Computed values

Formula  Symmetry  System  Theory  Result
WPt2  I4/mmm  -  LDA  D(E) averaged from about 0.2 eV below to about 0.2 eV above EF 0.532 states/eV per atom; mean Fermi speed 2.497 10⁵ m/s
Zr4RuCu  Cmmm  +1% biaxial strain in the (100) plane  HISS  D(E) averaged from about 0.2 eV below to about 0.2 eV above EF 0.499 states/eV per atom; energy relative to the unstrained structure 2.703 meV per atom; average in-plane stress (tensile positive) 2.201 GPa